Calculated properties

Q: What does LDA give for GeN4Si2 (P21/m) (under biaxial strain of -1% in the (001) plane) (remark: doubtful)?
A: The average electron effective mass is 0.58 m₀.

Task: estimate the rev-vdW-DF2 result for Ba3I8Sn (P3m1).
Answer: average electron effective mass 0.50 m₀

Task: estimate the r²SCAN result for Si3Sn (P-4m2).
Answer: average electron effective mass 0.26 m₀

Q: What does PBE+D3(BJ) give for AlBiO4 (P3221) (on the lattice of AlSbO4)?
A: The average electron effective mass is 0.66 m₀.

Task: estimate the GFN1-xTB (tight binding) result for a two-dimensional (2D) nanosheet of PtS2Se2Zr (remark: doubtful: this method may have relaxed the cell to another structure than the given one).
Answer: average electron effective mass 0.72 m₀

Q: What does GGA-PBE give for O4SiTi (F-43m)?
A: The average electron effective mass is 3.84 m₀.

Task: estimate the r²SCAN result for Ba3HfSn2O9 (P4/mmm).
Answer: average electron effective mass 0.28 m₀

Q: What does GFN1-xTB (tight binding) give for Mo2S7SeW2 (Cm)?
A: The average electron effective mass is 0.92 m₀.

Task: estimate the GGA-PBEsol result for InN4Sc2Y (P2/m).
Answer: average electron effective mass 0.26 m₀

Task: estimate the GGA-PBEsol result for C2SiZr (R3m) (at p = 5 GPa).
Answer: average electron effective mass 0.72 m₀

Q: What does PBE+D3(BJ) give for Br4CaCd (P2/m)?
A: The average electron effective mass is 0.37 m₀.

Task: estimate the vdW-DF-cx result for BaCaHf2O6 (Fm-3m).
Answer: average electron effective mass 0.48 m₀

Task: estimate the LDA result for B1 MgO.
Answer: average electron effective mass 0.35 m₀

Task: estimate the LDA result for α-BeCl2 (Ibam).
Answer: average electron effective mass 0.57 m₀

Task: estimate the LAK result for cubic Br3CsPb (Pm-3m) (-1.5% axial strain in the [110] direction) (remark: doubtful: the result may have an error that comes from the set-up or the analysis).
Answer: average electron effective mass 0.26 m₀

Task: estimate the RPBE result for Pb2TiSnO6 (P4mm).
Answer: average electron effective mass 0.79 m₀